Within PBEsol, the band of the Si-H stretch of SiH2 bonded to two Si (2 modes per cell) at the reacting site after the step Si2H6(g) → Si2H5* + H* (at two bonded surface atoms (bare Si and bare Si)) on otherwise H-saturated Si(110) surface (1.3 nm² surface cell) (remark: the product may have lower forms) is found to have a harmonic wavenumber (intensity-weighted mean) of 2100 cm-1.